Computed values

CoFe2 (space group No. 164) by r2SCAN+rVV10 -> net moment 2.41 μB per atom
UFe2P2 (space group I4/mmm) by GGA-PBEsol -> net moment 0.07 μB per atom